- a-SiO2 (4.1 OH/nm²), HfCl4 adsorbed on a full inhibitor layer of butyl(dimethylamino)dimethylsilane (bound by SiMe2(nBu)(NMe2) + H* → SiC6H15* + C2H7N; 2.1 per nm²), 1.45 nm² periodic slab, gas held at 10 Pa: transition-state theory on rev-vdW-DF2//r²SCAN+rVV10 (remark: not checked against measurements; one patch of a glass that a learned potential made; the slab has a lower form; with estimated vibrations) lg θeq for molecular adsorption at 250 °C, with no reactions considered -7.2